We ran r2SCAN+D3(BJ) on Mg2Pd3Sb [P-3m1] and found that its mean atomic volume is 16.2 Å³ per atom.
We ran BEEF-vdW on the ScAgGa (100) surface [Immm] (8.9 Å film) and found that its N(E) within ~0.2 eV of E_F is 0.834 states/eV per atom.
We ran LDA on CsRbNiBi2 [Cmcm] (remark: doubtful: it includes the strain energy of another functional's geometry) and found that its alloy formation enthalpy from the Cmcm parent compounds Cs2NiBi2 and Rb2NiBi2 is -9.861 meV atom⁻¹.
We ran HSE06 on Hf5Ta2C7 [P-1] and found that its N(E) within ~0.4 eV of E_F is 0.159 states/eV per atom.
When ScTiAs2 [C2/m] is calculated with PBEsol, the formation enthalpy is -1.15 eV atom⁻¹.
When C substituting for N in Mn7PdN2 [P4/mmm] (1 in 8) is calculated with PBEsol+DMFT, the highest long-lived on-site d-electron moment in the paramagnetic (PM) phase is 3.326 μB and the max. instantaneous d moment is 3.534 μB.
We ran HSE06 on substitutional indium on the lead site (site 1 of 3) in SrPb3Ti4O12 [Amm2] (1 in 6) and found that its calculated energy separation between the highest filled and lowest empty states is 1.275 eV, its net μ_spin per cell is 1 μB and its maximum spin magnetic moment on a single atom is 0.467 μB.
We ran LDA on Ba substituting for K in KPbF2Br [C2/c] (1 in 6) and found that its substitutional energy is -0.48 eV.
We ran HSE06 on a neutral Ba vacancy in Ba2ScTiO6 [Fm-3m] (30-atom cell) and found that its N(E) within ~0.4 eV of E_F is 0.222 states/eV per atom, its spin polarization near E_F is -98.17 %, its net μ_spin per cell is 5 μB and its maximum spin magnetic moment on a single atom is 0.390 μB.
We ran TASK on the Sr2Ag2ZrS5 (010) surface [C2/m] (3.9 Å film) and found that its calculated E_g is 4.09 eV.
When the (100) surface of YMnSiN [P4/nmm] (7.2 Å film) is calculated with PBEsol, the surface formation energy is 1.94 J/m².
When Ag5Al2 [R-3m] is calculated with vdW-DF-C09 (remark: doubtful: it includes the strain energy of another functional's geometry), the formation enthalpy is -0.04 eV atom⁻¹.
We ran WC on neutral boron at an interstitial site in Nb2Mo3 [R-3m] (35-atom cell, Nb-rich) (remark: doubtful: it includes the strain energy of another functional's geometry) and found that its defect formation enthalpy ΔH_f is 1.04 eV.
We ran sX-LDA on the CsAuSe2S (001) surface [C2/c] (14.1 Å film) and found that its calculated E_g is 2.15 eV.
We ran r2SCAN+rVV10 on a neutral oxygen vacancy (next to 1 Ni and 2 Te) in NiTeO4 [Imma] (24-atom cell, from the pure elements) (remark: not the ground state; doubtful: it includes the strain energy of another functional's geometry) and found that its defect formation enthalpy ΔH_f is 2.84 eV.
When the Lu5Ir2 (001) surface [C2/c] (7.0 Å film) is calculated with r2SCAN, the work function φ is 3.26 eV.